DFT results

[DFT-r2SCAN] NiAsO4 (I41md): cell length a = 6.247 Å, cell parameter along the c axis = 5.689 Å, mass per unit volume = 5.912 g/cm3, mean nearest-neighbour distance = 1.814 Å, shortest nearest-neighbor distance = 1.786 Å
[r2SCAN+D3(BJ)] ThOHCl (R-3m): cell length a = 3.915 Å, cell parameter along the c axis = 30.33 Å, mass per unit volume = 7.041 g/cm3, mean nearest-neighbour distance = 2.438 Å, mean interlayer distance = 10.11 Å
[r2SCAN+rVV10] AsS2 (P21), iron substitutional on sulfur (Fe_{S}) (site 4 of 8), 1 of 16 replaced: cell length a = 7.390 Å, lattice constant b = 9.812 Å, cell parameter along the c axis = 8.056 Å, mean distance between the dopant and the closest atom = 2.251 Å, change in average atomic volume = 2.213 %
[DFT-r2SCAN] gamma′-trinickel aluminide (Pm-3m), rhenium substitutional on nickel (Re_{Ni}), 1 of 24 replaced: cell length a = 3.547 Å, average of the 12 shortest interatomic distances from the doping site = 2.548 Å, change in average atomic volume = 1.797 %
[DFT-r2SCAN] HfZr2TiN2 (Amm2), O substituting for N (next to 2 Hf, 2 Ti and 2 Zr), 1 in 8: cell length a = 3.221 Å, lattice constant b = 7.681 Å, cell parameter along the c axis = 7.261 Å, average of the 6 shortest interatomic distances from the doping site = 2.221 Å, change in average atomic volume = -0.028 %
[DFT-r2SCAN] Ta2W2MoRu5 (P2/m), Co substituting for Ru (next to 2 Mo, 5 Ru, 2 Ta and 4 W), 1 in 15: cell length a = 6.872 Å, lattice constant b = 2.949 Å, cell parameter along the c axis = 7.511 Å, average of the 13 shortest interatomic distances from the doping site = 2.825 Å, change in average atomic volume = -0.794 %
[DFT-r2SCAN] ScAgPtO4 (Imma): cell length a = 6.352 Å, lattice constant b = 6.473 Å, cell parameter along the c axis = 8.835 Å
[DFT-r2SCAN] Ag4Cu (C2/m): cell length a = 9.614 Å, lattice constant b = 2.908 Å, cell parameter along the c axis = 11.66 Å, mass per unit volume = 10.19 g/cm3, mean nearest-neighbour distance = 2.712 Å, angle between the a and c axes of the conventional cell = 98.57 degrees
[DFT-PBEsol] CsLiHgSe2 (I-4m2): cell length a = 4.359 Å, cell parameter along the c axis = 14.52 Å, mass per unit volume = 5.999 g/cm3, mean nearest-neighbour distance = 2.888 Å, average distance d_avg from Hg to the 4 nearest atoms = 2.681 Å
[DFT-r2SCAN] Cd2SnSiAs4 (I-42m): cell length a = 5.830 Å, cell parameter along the c axis = 12.28 Å
[DFT-r2SCAN] TiRuSi (Pnma), aluminum substitutional on silicon (Al_{Si}), 1 of 8 replaced: cell length a = 6.133 Å, lattice constant b = 4.041 Å, cell parameter along the c axis = 7.056 Å, average of the 9 shortest interatomic distances from the doping site = 2.644 Å, change in average atomic volume = 1.028 %
[DFT-r2SCAN] Y5Zn2Bi (I4/mcm): cell length a = 8.143 Å, cell parameter along the c axis = 12.95 Å